a single Ta adatom at a B step (with a triangular microfacet) of Mg(0001)
functional: PBEsol
remark: the same calculation in r2SCAN+rVV10 missed its lab check on barriers
migration barrier on the upper terrace, by hopping: 0.140 eV

Ti adatom at a close-packed Ta(110) step
functional: RPBE
remark: the same calculation in r2SCAN+rVV10 missed its lab check on barriers; functionals disagree on its spin
migration barrier on the upper terrace, by hopping: 0.227 eV
barrier to adatom hopping along the ascending step edge, on the lower terrace side: 0.327 eV
step-descent barrier by hopping, from the upper step edge: 1.306 eV
EES (hopping), descent saddle relative to terrace saddle: 1.058 eV
step-descent barrier by exchange, from the upper step edge: 0.580 eV
Ehrlich-Schwoebel (ES) barrier, exchange mechanism, as descent saddle minus terrace saddle: 0.333 eV

single In adatom at a square-microfacet (A-type) step on the Ag(111) surface
functional: r2SCAN+rVV10
remark: this method missed its lab check on barriers
migration barrier on the upper terrace, by hopping: 0.047 eV
barrier to adatom hopping along the ascending step edge, on the lower terrace side: 0.208 eV
step-descent barrier by hopping, from the upper step edge: 0.288 eV
EES (hopping), descent saddle relative to terrace saddle: 0.267 eV
step-descent barrier by exchange, from the upper step edge: 0.196 eV
Ehrlich-Schwoebel (ES) barrier, exchange mechanism, as descent saddle minus terrace saddle: 0.175 eV

W adatom at a close-packed Ir(100) step
functional: r2SCAN+rVV10
remark: this method missed its lab check on barriers; the adatom is metastable, as it's lower once it enters or rearranges the surface
migration barrier on the upper terrace, by hopping: 1.741 eV
barrier to adatom hopping along the ascending step edge, on the lower terrace side: 1.285 eV
step-descent barrier by hopping, from the upper step edge: 2.099 eV
EES (hopping), descent saddle relative to terrace saddle: 0.670 eV
step-descent barrier by exchange, from the upper step edge: 1.113 eV
Ehrlich-Schwoebel (ES) barrier, exchange mechanism, as descent saddle minus terrace saddle: -0.316 eV

isolated Sn atom adsorbed at the B-type ledge of Pd(111) (triangular microfacet geometry)
functional: PBEsol
remark: the same calculation in r2SCAN+rVV10 missed its lab check on barriers; the program warned about an electronic state
migration barrier on the upper terrace, by hopping: 0.132 eV
barrier to adatom hopping along the ascending step edge, on the lower terrace side: 0.463 eV
step-descent barrier by hopping, from the upper step edge: 0.677 eV
EES (hopping), descent saddle relative to terrace saddle: 0.620 eV
step-descent barrier by exchange, from the upper step edge: 0.234 eV
Ehrlich-Schwoebel (ES) barrier, exchange mechanism, as descent saddle minus terrace saddle: 0.177 eV

a single Ir adatom at a close-packed step of Ni(100)
functional: RPBE
remark: the same calculation in r2SCAN+rVV10 missed its lab check on barriers; the adatom is metastable, as it's lower once it enters or rearranges the surface
migration barrier on the upper terrace, by hopping: 1.132 eV
barrier to adatom hopping along the ascending step edge, on the lower terrace side: 0.538 eV
step-descent barrier by hopping, from the upper step edge: 1.492 eV
EES (hopping), descent saddle relative to terrace saddle: 0.383 eV
step-descent barrier by exchange, from the upper step edge: 0.709 eV
Ehrlich-Schwoebel (ES) barrier, exchange mechanism, as descent saddle minus terrace saddle: -0.399 eV

Ag adatom at a close-packed Pt(100) step
functional: r2SCAN+rVV10
remark: this method missed its lab check on barriers; the program warned about an electronic state
migration barrier on the upper terrace, by hopping: 0.547 eV
barrier to adatom hopping along the ascending step edge, on the lower terrace side: 0.345 eV
step-descent barrier by hopping, from the upper step edge: 0.662 eV
EES (hopping), descent saddle relative to terrace saddle: 0.149 eV

isolated Rh atom adsorbed at the B-type ledge of Au(111) (triangular microfacet geometry)
functional: r2SCAN+rVV10
remark: this method missed its lab check on barriers; the adatom is metastable, as it's lower once it enters or rearranges the surface; functionals disagree on its spin
migration barrier on the upper terrace, by hopping: 0.114 eV
barrier to adatom hopping along the ascending step edge, on the lower terrace side: 0.490 eV
step-descent barrier by hopping, from the upper step edge: 0.548 eV
EES (hopping), descent saddle relative to terrace saddle: 0.375 eV
step-descent barrier by exchange, from the upper step edge: 0.061 eV
Ehrlich-Schwoebel (ES) barrier, exchange mechanism, as descent saddle minus terrace saddle: -0.113 eV

Co adatom at a close-packed Rh(100) step
functional: r2SCAN+rVV10
remark: this method missed its lab check on barriers; the program warned about an electronic state; the slab's magnetism may be an artefact
migration barrier on the upper terrace, by hopping: 0.857 eV
barrier to adatom hopping along the ascending step edge, on the lower terrace side: 0.603 eV
step-descent barrier by hopping, from the upper step edge: 1.188 eV
EES (hopping), descent saddle relative to terrace saddle: 0.443 eV
step-descent barrier by exchange, from the upper step edge: 1.050 eV
Ehrlich-Schwoebel (ES) barrier, exchange mechanism, as descent saddle minus terrace saddle: 0.305 eV

single Al adatom at an Mn-substituted B-type step of Al(111), with every second edge atom replaced by Mn
functional: PBEsol
remark: the same calculation in r2SCAN+rVV10 missed its lab check on barriers; the added element's arrangement is assumed
migration barrier on the upper terrace, by hopping: 0.003 eV
barrier to adatom hopping along the ascending step edge, on the lower terrace side: 0.678 eV
step-descent barrier by hopping, from the upper step edge: 0.001 eV
EES (hopping), descent saddle relative to terrace saddle: -0.089 eV
step-descent barrier by exchange, from the upper step edge: 0.001 eV
Ehrlich-Schwoebel (ES) barrier, exchange mechanism, as descent saddle minus terrace saddle: -0.089 eV

single Mn adatom at a square-microfacet (A-type) step on the Cu(111) surface
functional: r2SCAN+rVV10
remark: this method missed its lab check on barriers
migration barrier on the upper terrace, by hopping: 0.033 eV
barrier to adatom hopping along the ascending step edge, on the lower terrace side: 0.237 eV
step-descent barrier by hopping, from the upper step edge: 0.551 eV
EES (hopping), descent saddle relative to terrace saddle: 0.552 eV
step-descent barrier by exchange, from the upper step edge: 0.435 eV
Ehrlich-Schwoebel (ES) barrier, exchange mechanism, as descent saddle minus terrace saddle: 0.435 eV

Sb adatom at a close-packed W(110) step
functional: PBEsol
remark: the same calculation in r2SCAN+rVV10 missed its lab check on barriers
migration barrier on the upper terrace, by hopping: 0.679 eV
barrier to adatom hopping along the ascending step edge, on the lower terrace side: 0.509 eV
step-descent barrier by hopping, from the upper step edge: 0.822 eV
EES (hopping), descent saddle relative to terrace saddle: 0.414 eV
step-descent barrier by exchange, from the upper step edge: 1.647 eV
Ehrlich-Schwoebel (ES) barrier, exchange mechanism, as descent saddle minus terrace saddle: 1.238 eV

a single In adatom at a B step (with a triangular microfacet) of Hf(0001)
functional: PBEsol
remark: the same calculation in r2SCAN+rVV10 missed its lab check on barriers
migration barrier on the upper terrace, by hopping: 0.202 eV
barrier to adatom hopping along the ascending step edge, on the lower terrace side: 0.291 eV
step-descent barrier by hopping, from the upper step edge: 0.808 eV
EES (hopping), descent saddle relative to terrace saddle: 0.662 eV
step-descent barrier by exchange, from the upper step edge: 0.318 eV
Ehrlich-Schwoebel (ES) barrier, exchange mechanism, as descent saddle minus terrace saddle: 0.172 eV

a single Ag adatom at a B step (with a triangular microfacet) of Ti(0001)
functional: RPBE
remark: the same calculation in r2SCAN+rVV10 missed its lab check on barriers
migration barrier on the upper terrace, by hopping: 0.050 eV
barrier to adatom hopping along the ascending step edge, on the lower terrace side: 0.160 eV
step-descent barrier by hopping, from the upper step edge: 0.558 eV
EES (hopping), descent saddle relative to terrace saddle: 0.500 eV
step-descent barrier by exchange, from the upper step edge: 0.503 eV
Ehrlich-Schwoebel (ES) barrier, exchange mechanism, as descent saddle minus terrace saddle: 0.444 eV

single Al adatom at a square-microfacet (A-type) step on the Co(0001) surface
functional: r2SCAN+rVV10
remark: this method missed its lab check on barriers
migration barrier on the upper terrace, by hopping: 0.063 eV
barrier to adatom hopping along the ascending step edge, on the lower terrace side: 0.226 eV
step-descent barrier by hopping, from the upper step edge: 0.683 eV
EES (hopping), descent saddle relative to terrace saddle: 0.601 eV
step-descent barrier by exchange, from the upper step edge: 0.381 eV
Ehrlich-Schwoebel (ES) barrier, exchange mechanism, as descent saddle minus terrace saddle: 0.300 eV

a single Zn adatom at an A step (with a square microfacet) of Re(0001)
functional: RPBE
remark: the same calculation in r2SCAN+rVV10 missed its lab check on barriers
migration barrier on the upper terrace, by hopping: 0.095 eV
barrier to adatom hopping along the ascending step edge, on the lower terrace side: 0.414 eV
step-descent barrier by hopping, from the upper step edge: 0.157 eV
EES (hopping), descent saddle relative to terrace saddle: 0.048 eV
step-descent barrier by exchange, from the upper step edge: 0.866 eV
Ehrlich-Schwoebel (ES) barrier, exchange mechanism, as descent saddle minus terrace saddle: 0.757 eV